First-principles data

| Compound | Symmetry | System | Method | Remark | Result |
|---|---|---|---|---|---|
| MgZnO2 | P-4m2 | -1% biaxial strain in the (001) plane | vdW-DF-C09 | - | average volume per atom 12.0 Å3/atom |
| cubic antiperovskite Mg3NSb | - | at 4 GPa | r2SCAN | - | lowest zone-center optical phonon frequency (negative if imaginary) 170.2 cm^-1; mean κ_lat (T = 300 K) 11.15 W m-1 K-1; mean phonon thermal conductivity κ_ph at 300 K, excluding phonon-isotope scattering 11.53 W m-1 K-1 |
| cubic NbAgCu4 | F-43m | - | r2SCAN-L | - | E_f 0.11 eV/atom |
| tetragonal MgCd2S2Se | I-4m2 | - | PBEsol | - | calculated smallest valence-to-conduction band gap at the same k-point 1.315 eV |
| delafossite AgAlO2 | R-3m | +0.5% biaxial strain in the (0001) plane | PBEsol on HSE06 bands + spin-orbit coupling | - | 300 K electron mobility averaged over x, y and z 106.9 cm² V⁻¹ s⁻¹; μ_n (∥ strain plane, avg., 300 K) 65.19 cm² V⁻¹ s⁻¹; electron mobility perpendicular to the strained plane at 300 K 190.4 cm² V⁻¹ s⁻¹; p-type carrier mobility at 300 K (orientational average) 15.12 cm² V⁻¹ s⁻¹; μ_h (strain-plane average, 300 K) 15.37 cm² V⁻¹ s⁻¹; μ_p normal to the strained plane at 300 K 14.63 cm² V⁻¹ s⁻¹ |
| Sc10CuAu | I4/mmm | - | PET-OMat-S (machine-learned potential) | - | bulk modulus B 55 GPa |
| trigonal CdSn2Se2Te | P3m1 | -3% biaxial strain in the (0001) plane | rev-vdW-DF2 | - | density of electronic states g(E) within roughly 0.2 eV on either side of the Fermi level 0.081 states/eV per atom |
| cubic TiNi2Al | Fm-3m | - | r2SCAN | - | lowest zone-center optical phonon frequency (negative if imaginary) 114.7 cm^-1 |
| monoclinic SrZrPb2O7 | C2 | - | PBEsol | - | orientationally averaged effective hole mass (harmonic average) 2.036 m_0; modulus of rigidity (Hill average) 50.03 GPa; E_VRH 129.7 GPa; Poisson's ratio (Voigt–Reuss–Hill average) 0.296; isotropic aggregate V_P 4.753 km s⁻¹ |
| tetragonal Cd4ZnS5 | I-4m2 | - | HSE06 | - | calculated E_gap 2.27 eV |
| orthorhombic AgSn2Te3 | Immm | - | r2SCAN | - | average volume per atom 29.2 Å3/atom |
| monoclinic Li2CoSnO4 | P2/m | - | r2SCAN | - | max. Γ phonon freq. (computed cell) 584.4 cm^-1; maximum local spin moment 2.621 μ_B |
| trigonal ScAlN2 | P3m1 | - | evGW@r2SCAN | - | calculated smallest valence-to-conduction band gap at the same k-point 5.152 eV |
| RhSn2 | Fm-3m | - | rev-vdW-DF2 | - | lowest zone-center optical phonon frequency (negative if imaginary) 132.1 cm^-1 |
| trigonal BeSe | P-3m1 | - | PBEsol+D3(BJ) | doubtful: it includes the strain energy of another functional's geometry | relative energy vs. the sphalerite-type polymorph 172.2 meV per atom |
| tetragonal Y4Ti4Ga3Ge | I4mm | - | HSE06 | - | density of electronic states g(E) within roughly 0.4 eV on either side of the Fermi level 0.599 states/eV per atom; spin polarization near the Fermi level -13.06 %; maximum local spin moment 0.882 μ_B |
| orthorhombic W2Mo2Ir3Pt | Cmm2 | - | OFR2 | - | density of electronic states g(E) within roughly 0.2 eV on either side of the Fermi level 0.530 states/eV per atom |
| tetragonal Sr2IrH5 | I4mm | - | r2SCAN | - | orientationally averaged effective hole mass (harmonic average) 1.094 m_0 |
| orthorhombic W2TaMo3 | Cmm2 | - | WC | - | density of electronic states g(E) within roughly 0.2 eV on either side of the Fermi level 0.472 states/eV per atom |
| GaAlNAs | P-4m2 | on the lattice of GaAlNP | HSE06 | - | calculated E_gap 0.00 eV |
| YLuAl2O6 | R-3 | - | PBEsol | - | calculated smallest valence-to-conduction band gap at the same k-point 4.519 eV |
| tetragonal CaCdSi | P4/nmm | - | r2SCAN+D3(BJ) | - | average volume per atom 22.7 Å3/atom |
| ZrPdNiSn | F-43m | - | PBEsol | - | density of electronic states g(E) within roughly 0.2 eV on either side of the Fermi level 0.519 states/eV per atom; ⟨v_F⟩ 4.137 10⁵ m/s; modulus of rigidity (Hill average) 30.59 GPa; E_VRH 86.34 GPa; C11 174.5 GPa; C12 155.9 GPa |
| NiInSn | Ima2 | - | HSE06 | - | average volume per atom 18.4 Å3/atom |